Calculated properties

ωB97M-V//ωB97X-D3(BJ) predicts that the dipolar dissociation (DD) of an isolated HfCl₃(NSi₂H₆) molecule by electron impact to give HfCl₃⁻ and isomerized NSi₂H₆⁺ (remark: not checked against measurements) has a thermochemical threshold energy at 0 K of 9.41 eV.
r2SCAN ΔSCF gives a vacancy of O next to a vacancy of O in ZrSiO4 (I41/amd) (charge 0, atom: O with 1 Si at 1.64 Å and 2 Zr at 2.14 to 2.21 Å, 2.4 Å from the defect) (remark: such values missed their lab check) a core-level O 1s binding-energy shift (relative to the perfect crystal) of 0.11 eV, an initial-state part of the O 1s shift (relative to the perfect crystal) of 0.24 eV and a final-state (screening) part of the O 1s shift (relative to the perfect crystal) of -0.13 eV.
DD-r2SCAN predicts that a substitutional Mg impurity at the Al site in θ-aluminium oxide (most stable geometry for each charge state) (remark: not checked against measurements) has a transition level above valence band (+1/0) of 1.33 eV, a pressure coefficient of the transition level's height above the valence band (+1/0) of -9 meV/GPa and a pressure coefficient of the transition level's depth below the conduction band (+1/0) of 54 meV/GPa.
CCSD(T)//ωB97X-D3(BJ) predicts that gaseous ZrCl3(NHMe) (name: trichloro(methylamido)zirconium) (remark: not checked against measurements) has a vertical ionization energy of 9.84 eV, an adiabatic ionization energy of 9.11 eV, a vertical electron affinity of 0.41 eV, an adiabatic electron affinity of 0.96 eV and an anion vertical detachment energy of 1.52 eV.